Task: estimate the DFT (PBEsol) result for Sn3Ge7 in R3m.
Answer: density of states within about 0.2 eV of the Fermi energy 0.104 states/eV per atom

Task: estimate the r2SCAN+SOC result for CuAu-type LiBi (remark: doubtful).
Answer: density of states within about 0.2 eV of the Fermi energy 0.334 states/eV per atom